Computed values

With HISS, we obtain for an interfacial Si dangling bond (O₂Si back-bonds) at the Si(001)/SiO₂ interface, structural model 2 (0.9 Å into the amorphous SiO2 from interface 1, total charge 0, reaction: Si-H + H2O → Si-OH + H2) (remark: one path at one site in one model; not checked against measurements) a barrier for the forward reaction of 1.69 eV.